Simulation summary

formula; symmetry; case; method; remark; result
added In atom in a-SiOCN (11% H); -; charge state 0, averaged over the lowest-energy site in each cell; r2SCAN; "not checked against measurements; the glass is a bond-switching model"; "insertion energy relative to bulk In 1.54 eV; solution energy referenced to the isolated In atom -0.86 eV"
monoclinic hafnia; P21/c; Ta(i) center, charge +2, spin 1/2, about C1 symmetry, nucleus: O with 1 Ta at 2.10 Å and 3 Hf at 2.13 to 2.21 Å, 2.1 Å from the atom with the most spin; HSE06; -; "¹⁷O isotropic hyperfine coupling constant -0.81 MHz; anisotropic part b of the ¹⁷O hyperfine interaction (A∥ = a_iso + 2b) -5.43 MHz; ¹⁷O quadrupole coupling constant 2.04 MHz; EFG asymmetry (V_xx − V_yy)/V_zz 0.85; N↑ − N↓ in the atom's Voronoi cell 0.052 electrons; N_p↑ − N_p↓ in the atom's PAW sphere 0.011 electrons"
w-AlN:In with In at 33.3% of cation sites; -; (0001) thin film under +1% biaxial strain, one quasirandom Al32In16N48 supercell; r2SCAN+rVV10; not checked against measurements; "lattice constant a 3.274 Å; cell length c 5.192 Å"
NH3-assisted hydrolysis of the Si–O bond in the SiO2 cluster model Si(OH)2F-OSi(OH)3 in aqueous solution; -; with 3 extra explicit water molecules and 1 M etchant, via an associative route; ωB97M-V/SMD//B3LYP-D4; this method missed its lab check; "electronic energy of the pre-reaction complex with respect to the separated reactants -86.2 kJ/mol; electronic energy of the first saddle point (Si–O bond formation) measured from the separated reactants -53.6 kJ/mol; E_el(INT1, adduct) − E_el(separated reactants) -56.7 kJ/mol; TS2 electronic energy (2 × H transfer, vs. free reactants) -45.5 kJ/mol; INT2 (adduct) electronic energy relative to infinitely separated reactants -92.7 kJ/mol; TS3 electronic energy (Si-O bond breaks, vs. free reactants) -53.5 kJ/mol"
the aqueous cleavage of the Sn-O bond of Sn(OH)3-OZn(OH)(H2O)2 (a cluster model of an oxide of In, Ga, Zn or Sn, such as IGZO or ITO) by HF; -; 3 further explicit waters, etchant at 1 mol/L, a path on which the metal first binds the new group; LC-ωPBE-D3(BJ)/SMD//B3LYP-D4; "this method missed its lab check; the metal has fewer neighbors than in many solids, so may react far more easily than its film; the metal may hold too few waters; ωB97M-V's barriers on metals are below measured ones; forms with a further bridge, which can be much lower, were left out"; "ΔG‡ at 25 °C (maximum rise in G from the reactants or any prior minimum) 56.4 kJ/mol; log₁₀(k_TST/s⁻¹) per bond (25 °C, [etchant] = 1 M) 2.9"
Ta_Al at the 180° (21-30) domain wall in wurtzite AlN; -; kinked IDB*, kink spacing 2½ cells, migrating by kink motion, charge state +2, one defect per 82 Å² of wall; r2SCAN on r2SCAN+rVV10 geometries; "not checked against measurements; uncorrected for its images' field, which can attract the wall"; "energy barrier for the domain wall to step through the defect in the easier direction 0.678 eV; migration barrier for the domain-wall step through the defect, harder direction 0.678 eV; ΔE_barrier for the DW to pass the defect, overall, easier direction 1.125 eV; E_a for domain-wall motion past the defect (overall, hard direction) 1.188 eV"
otherwise clean Si(001)-2×1, with one Ga atom in the nearest like top site that isn't bonded to the site; -; reaction Cl* + H* → HCl(g) (recombinative desorption) at neighbouring atoms of two dimers in one row (Si-Cl and Si-H), 2.36 nm² cell; RPBE//r2SCAN+rVV10; "r2SCAN+rVV10 missed its lab check on barriers; the saddle may be that of another motion"; "activation barrier 2.09 eV; reverse barrier from the adsorbed products 0.11 eV; overall activation energy, largest rise from any state to a later one, with desorption included 2.09 eV"
organosilicate glass (SiCOH) with two methyl groups to three Si (modelled as Si27C18O45H54); -; reaction Si-O + HBr → Si-Br + H-O of one molecule with one Si-O bond, at one 1.62 Å bond picked as typical, with the attacked Si bonded to 4 O, and the leaving O to 2 Si at an angle of 139° to the bond; rev-vdW-DF2 on r2SCAN+rVV10 geometries; "not checked against measurements; the glass is a bond-switching model"; insertion energy of the intact molecule from the gas phase to a site beside the bond in the empty glass -0.37 eV
(101) surface of α-cristobalite SiO2 with a single-silanol density of 4.9 nm⁻²; -; "C atom (in C4H12N2Sn; bonded to 3 H and N; C-N 1.46 Å; one of 3 alike) of the adsorbed product of the step O-Sn(NMe2)3* + H → O-Sn(NMe2)2* + HNMe2 (earlier: Sn(NMe2)4 binds at O-H and loses NMe2 as HNMe2), surface coverage 0.61 nm⁻²"; HSE06 ΔSCF on r2SCAN+rVV10 geometries; "its lab check passed, but had no case like this; the product may have lower forms"; C 1s BE (vs. E_vac of the adsorbate-free surface, one-point calibration to experiment) 291.38 eV
a rearranged form of bare β-Ga2O3(010), after adsorbing 10.2 HCl per nm²; -; 1.37 nm² cell; RPBE//r2SCAN+rVV10; a rebuilt layer, which a real surface needn't reach; modification-induced vacuum level shift, measured against the potential deep inside the slab 0.11 eV
ScPt2Si; Cmcm; crystal structure from r2SCAN, cell edges a, c, b in order of increasing length; PBEsol + Boltzmann transport with a constant relaxation time; "the same calculation in r2SCAN missed its lab check on Hall coefficients for a constant mean free path; a component's sign depends on the scattering that is assumed; so anisotropic that a polycrystal's value can lie far from the mean"; "ordinary R_H at 295 K (H ∥ a, low-field limit, negative if electron-like) -2.87 ×10⁻¹⁰ m³/C; ordinary Hall effect (OHE) coefficient in a weak b-axis magnetic field at 295 K (negative for electrons) 2.11 ×10⁻¹⁰ m³/C; R_H (ordinary, B → 0, B ∥ c, T = 295 K, negative if electron-like) 2.59 ×10⁻¹⁰ m³/C; ordinary Hall effect (OHE) coefficient averaged over orientations at 295 K (weak field, negative for electrons) 0.608 ×10⁻¹⁰ m³/C"
α-aluminum oxide; R-3c; V(Al) center, charge -1, spin 1, about C1 symmetry, nucleus: O with 4 Al at 1.85 to 2.08 Å, 2.3 Å from the atom with the most spin, mean of 2 alike; r2SCAN on HSE06 geometries; in a test radical the isotropic part was over 25% off the all-electron value; "¹⁷O isotropic hyperfine coupling constant -17.5 MHz; anisotropic part b of the ¹⁷O hyperfine interaction (A∥ = a_iso + 2b) -11.3 MHz"
dissociation of aqueous [WO2(C3H3O4)(OH)(H2O)] into H⁺ and [WO2(C3H2O4)(OH)(H2O)]⁻; -; ligand, in any protonation state: malonate; DLPNO-CCSD(T)/CBS//B3LYP-D4 plus ωB97M-V/SMD solvation with no outer waters and a literature proton hydration energy; "the same calculation in ωB97M-V/SMD missed its lab check; the method's mean absolute error on like measurements is 4.4 log units"; −log₁₀ K_a (T = 25 °C) -1.0
reaction MnI(CO)5(g) → MnI(CO)4(g) + CO(g); -; -; ωB97M-V//ωB97X-D3(BJ); not checked against measurements; dissociation energy at 0 K 1.22 eV
tetragonal perovskite PTO; -; Cr(i) center, Δμ_i = 0 for all elements, relative to the elemental phases; r2SCAN with HSE06 band edges; "a lower state may be missing; not checked against measurements"; "formation energy ΔE_f with the Fermi level at the center of the bandgap -0.20 eV; ground-state defect charge for E_F − E_V = E_g/2 2 e"
C–Na pair (neutral atoms, isolated); -; lowest state found, referenced to the free atoms; scalar-relativistic ωB97M-V; not checked against measurements; "interaction potential at an internuclear distance of 0.7 Å 66.22 eV; interaction potential at an internuclear distance of 0.8 Å 41.38 eV; interaction potential at an internuclear distance of 0.9 Å 27.10 eV; interaction potential at an internuclear distance of 1 Å 18.55 eV; interaction potential at an internuclear distance of 1.1 Å 13.02 eV; interaction potential at an internuclear distance of 1.2 Å 9.161 eV"